Simulation summary

| Compound | Symmetry | Case | Functional | Calculated energy band gap [eV] |
|---|---|---|---|---|
| Ba2CN2Br2 | C2/m, no. 12 | (010)-oriented surface, slab thickness = 6.9 Å | HSE06 | 3.84 |
| Ni2CoMn | I4/mmm, no. 139 | (100)-oriented surface, slab thickness = 3.5 Å | HSE06 | 0.00 |
| Co2NbB2 | Cmc21, no. 36 | - | BLYP | 0.00 |
| Mo2Nb6Hf | C2/m, no. 12 | - | HISS | 0.00 |